According to DFT (LDA), Si3C2Sn (Cmc21) has a density of states within about 0.4 eV of the Fermi level of 0.221 states/eV per atom.
At the DFT-PBE level, CoPd3Ge2Si2 (Pm) shows a density of states within about 0.4 eV of the Fermi level of 0.326 states/eV per atom.